DFT results

We ran r2SCAN+rVV10 on LiSnTa2S4 (P-3m1) and found that its density is 7.16 g/cm³, its energy above competing phases is 60 meV/atom, its cohesive energy is 5.43 eV/atom and its states at Fermi level is 0.20 per eV per atom.
When Li4Al5O8 (R3m) is calculated with DFT-r2SCAN, the net moment is 0.00 μB per atom.
When KLi2MnS4 (I-42m) is calculated with DFT-PBE, the energy of formation is -0.89 eV per atom.
When Pb2FeOsO6 (P-1, No. 2) is calculated with r2SCAN+U, the largest atomic moment is 3.95 μB, the magnetisation is 0.00 T and the lead of parallel spins over the best other order is -125 meV per magnetic atom.
We ran DFT-r2SCAN on SrMoO4 (P4/nbm, No. 125) and found that its density is 4.71 g/cm³, its energy above competing phases is 45 meV/atom and its cohesive energy is 5.86 eV/atom. When SrMoO4 (tetragonal, I41/a) is measured, the density is 4.701 g/cm³ (298 K).
When Ba2CuTcO5 (Pmmm, No. 47) (element: Tc) is calculated with PBEsol+U+V, the mean U by linear response is 5.01 eV, the mean V to the ligands by linear response is 1.45 eV and the d share of the valence-band top by PBEsol+U+V is 28 %.
We ran DFT-r2SCAN on ReO3 (P6/mmm) and found that its largest atomic moment is 0.18 μB, its magnetisation is 0.09 T, its size of the spin polarisation at Fermi level is 69 % and its lead of parallel spins over the best other order is 0.0 meV per magnetic atom.
We ran DFT-r2SCAN on SrYbCuS3 (Cmcm, No. 63) and found that its volume is 21.5 Å³ per atom.
We ran DFT-PBE on WBeB (Pnma) and found that its density is 11.79 g/cm³, its energy above competing phases is 10 meV/atom, its cohesive energy is 6.43 eV/atom and its states at Fermi level is 0.31 per eV per atom.
When Ag3F8 (P21/c) is calculated with DFT-HSE06, the calculated band gap is 2.48 eV.
When TaRhSn (P-62m, No. 189) is calculated with r2SCAN+rVV10, the energy of formation is -0.26 eV per atom.
When Cs2O (Pnnm) is calculated with DFT-r2SCAN, the net moment is 0.00 μB per atom.